Computed values

(101) surface of α-cristobalite SiO₂ with 4.9 Q³ silanols/nm², band of the Si-O stretch of O bonded to Hf and Si (mixed with the O-C stretch of CH2 bonded to C and O; one mode per cell) at the reacting site after the step O-H* + Hf(OEt)4 → O-Hf(OEt)3* + EtOH, computational cell 1.6 nm² in area | r²SCAN+rVV10 (remark: the product may have lower forms) | average bond length for the stretching mode: 1.593 angstrom | Cartesian interatomic force constant along the bond: 28.9 eV/Å² | share of the assigned vibration in the band: 45 %